Calculated properties

We ran r²SCAN on the (44-81) twin boundary in WC-type TaN (remark: not checked against measurements; a lower structure may exist) and found that its GB energy is 2.686 J m⁻² and its ΔV/A is 0.48 Å.